DFT results

beta-gallium(III) oxide, Cd incorporated on the Ga sublattice (Cd_Ga), octahedral Ga site, charge -1 by HSE06 → on-site force constant of Cd (softest direction) 9.2 eV/Å², on-site force constant of Cd (intermediate direction) 15.3 eV/Å², on-site force constant of Cd (stiffest direction) 17.4 eV/Å²